Simulation summary

According to r²SCAN, Mg5Zn3In3 in P1 has a shortest Mg–Zn bond length of 2.73 Å and a shortest Zn–In bond length of 2.80 Å.

According to r²SCAN+rVV10, C13H14FIN2 in P-1 has a shortest C–H bond length of 1.08 Å, a shortest C–N bond length of 1.34 Å, a shortest C–F bond length of 1.36 Å, a NN C–C separation of 1.38 Å and a shortest C–I bond length of 2.12 Å.

At the r²SCAN level, BiO8RbSe2 in R-3 shows a shortest Se–O bond length of 1.61 Å, a shortest Bi–O bond length of 2.36 Å and a shortest Rb–O bond length of 3.11 Å.

According to r²SCAN, Mg3In in Pmmm has a shortest Mg–In bond length of 3.13 Å and a NN Mg–Mg separation of 3.13 Å.